Simulation summary

One impact of a neutral 35 eV Ar atom on Si(100)-(2×1), with one Br on each dimer atom (incident along the normal, aimed at a point 0.1 Å from the highest Si atom, on a line that passes 0.77 Å from Br 2.1 Å above the top and 0.10 Å from Si at the top, slab at 0 K) was studied in r²SCAN molecular dynamics (remark: not checked against measurements; one trajectory, not a mean), where its Ar kinetic energy after reflection equals 4.79 eV, its kinetic energy of reflected argon normalised to its impact energy (E/E0) equals 13.7 %, its polar emission angle of reflected argon, measured from the target normal equals 38 degrees and its total scattering angle of reflected Ar with respect to the incident beam direction equals 142 degrees.

Within RPBE molecular dynamics, one impact of a neutral 25 eV Ar atom on clean monoclinic HfO2(-111) surface (incident along the normal, aimed at a point 0.1 Å from the highest Hf atom, on a line that passes 1.69 Å from O at the top and 0.10 Å from Hf 0.9 Å below the top, slab at 0 K) (remark: not checked against measurements; one trajectory, not a mean) is found to have an Ar kinetic energy after reflection of 11.60 eV and a kinetic energy of reflected argon normalised to its impact energy (E/E0) of 46.4 %.

One impact of a neutral 48 eV Ar atom on C(0001) (graphite) (incident along the normal, on a line that passes 0.70 Å from C at the top and 0.72 Å from C at the top, slab at 0 K) was studied in RPBE molecular dynamics (remark: not checked against measurements; the slab relaxed to another structure in this functional; one trajectory, not a mean), where its Ar kinetic energy after reflection equals 7.36 eV and its kinetic energy of reflected argon normalised to its impact energy (E/E0) equals 15.3 %.

Within r²SCAN molecular dynamics, one impact of a neutral 50 eV Ar atom on restructured variant of non-crystalline Si3N4 carrying both NH and F (incident along the normal, on a line that passes 1.77 Å from H 0.7 Å above the top and 1.30 Å from N at the top, slab at 0 K) (remark: not checked against measurements; the total energy wasn't well conserved; one trajectory, not a mean; a learned potential made the glass) is found to have an Ar kinetic energy after reflection of 2.83 eV and a kinetic energy of reflected argon normalised to its impact energy (E/E0) of 5.7 %.